formula, system, functional, remark, result
clean (001)-oriented Si0.5Ge0.5 surface with a 2×1 surface unit cell, "reaction AsH3(g) → AsH2* + H* (dissociative adsorption) at the two atoms of one dimer (bare Si and bare Si), 2.46 nm² slab cell", rev-vdW-DF2//r2SCAN+rVV10, not checked against measurements; one random arrangement of the alloy, adsorption energy before reaction (negative if bound) -0.89 eV; reaction energy (from the separated reactants to the product) -2.17 eV
a-InGaZnO (In:Ga:Zn = 5:1:3), "O atom (bonded to 3 In and 1 Zn; to 3 In without the defect; 3.87 Å from the defect) at interstitial H (charge +1; as a hydroxyl; nearest metals Zn at 2.4 Å, In at 2.6 Å, Ga at 2.6 Å, In at 2.8 Å and In at 3.1 Å)", LAK on r2SCAN geometries, "such values missed their lab check; a learned potential made the glass; the sign means little, as η is near 1", quadrupole coupling C_Q of ¹⁷O -2.45 MHz
indium arsenide (InAs), "P_In, defects of charge +2 at 1×10²⁰ cm⁻³, 300 K, single-mode relaxation time approximation, no scattering by free electrons or holes", PBEsol (partly with r2SCAN force constants) + T-matrix and Boltzmann transport, the same calculation in r2SCAN missed its lab check on dopants that give free carriers; the defect's scattering is probably a little low; the host's gap nearly or wholly closes in this functional, phonon frequency (below which 50% of the heat is carried) 0.87 THz; phonon mean free path (below which 50% of the heat is carried) 390 nm
InGaZnO4 in a low-density amorphous state at 5.24 g/cm³, "O atom (bonded to 1 In, 1 Ga and 1 Zn; 2.07 Å from the defect) at an O vacancy holding two H (charge +2; as one H on metal and a hydroxyl; the missing O was bonded to 2 Ga and 2 Zn; nearest metals Ga at 1.8 Å, Ga at 1.9 Å, Zn at 2.6 Å, Zn at 3.4 Å and Zn at 3.6 Å)", HSE06 on r2SCAN geometries, such values missed their lab check; a learned potential made the glass; includes a lasting rearrangement of the glass, quadrupole coupling C_Q of ¹⁷O 3.45 MHz
gas-phase insertion reaction of SiF2 with SiHCl3 giving SiHCl2SiClF2, -, ωB97X-D3(BJ), -, Si-Cl distance (reacting bond in the first reactant) 2.03 Å; Si-Cl Mayer bond order (reacting bond in the first reactant) 1.22; Hirshfeld charge on the Si in the first reactant 0.35 e
"fluorinated wurtzite ZnO(10-10), with 11.9 F per nm²", "reaction Zn(acnac)* + F* → Zn vacancy + ZnF(acnac)(g) (acnac = 4-iminopent-2-en-2-olate) at a top Zn atom (originally bonded to 4 F and 1 O), 1.34 nm² cell", rev-vdW-DF2//r2SCAN+rVV10, "not checked against measurements; the surface is metastable, as it has a lower form", desorption energy of the etch product 2.13 eV
isolated slab with 6 metal-atom layers built from bulk P21/c HfO2 in the (001) orientation, "26 Å² surface cell, 1 × (one O swapped for 2 Cl) on each of the top and bottom faces", r2SCAN+rVV10, not checked against measurements; the k-mesh can miss a band edge, ionisation energy (mean of both faces) 8.40 eV; electron affinity (mean of both faces) 3.84 eV; calculated band gap (counting any surface states) 4.56 eV
near-interface Ga dangling bond with three N back-bonds at SiO2 on both polar faces of Al0.25Ga0.75N, "0.6 Å into the Al0.25Ga0.75N from interface 1, the metal face, (0001), of Al0.25Ga0.75N against SiO2, total charge 0, reaction: among the atoms of Ga• + HF, a step that breaks O-H and forms O-H", HSE06 + transition-state theory with a kT/h prefactor, one path at one site in one model; a more direct path may be much lower; the reactants have a lower arrangement; not checked against measurements, log10 of the zero-point-corrected forward rate per second (at 125 °C) 0.0; log10 of the zero-point-corrected forward rate per second (at 400 °C) 5.5